Computed values

ordered Bi$_{2}$Te$_{0.5}$Se$_{2.5}$, sheet
functional: PBE0@PBE
remark: doubtful
ionisation energy: 6.5 eV

L10 CuNi in #123
functional: DFT-LDA
average v$_{F}$: 2.749 10⁵ m/s
intraband plasma frequency ω$_{p}$ (isotropic average): 5.634 eV
Drude plasma frequency for light polarized in the basal plane: 5.881 eV
Drude plasma energy ħω_p along the c axis: 5.106 eV
⟨ρλ⟩ (orientational average): 6.808 10⁻¹⁶ Ω m²
basal-plane resistivity scaling figure of merit (ρ$_{0λ}$): 6.047 10⁻¹⁶ Ω m²

L12 AuPd$_{3}$, +1% biaxial strain in the (110) plane
functional: GGA-PBEsol
remark: without LO-TO splitting
highest Γ-point phonon frequency: 210 cm-1

Al in Im-3m
functional: GGA-PBE
remark: doubtful
structural energy difference ΔE relative to the hcp phase: 71.91 meV atom⁻¹

YScAlN3 in Imm2, -3% biaxial strain in the (010) plane
functional: GGA-PBEsol
energy relative to the unstrained structure: 31.44 meV atom⁻¹
half-trace of the in-plane stress tensor (compression negative): -15.63 GPa

AlBN$_{2}$ in #160, -1% biaxial strain in the (0001) plane
functional: GGA-PBEsol
CBM effective mass: 0.42 mₑ

Li4Mg2PbSn in R-3m
functional: r²SCAN
N(E) within ~0.2 eV of E$_{F}$: 0.203 states/eV per atom

Pd
functional: GGA-PBE
N(E) within ~0.2 eV of E$_{F}$: 2.265 states/eV per atom
average v$_{F}$: 2.768 10⁵ m/s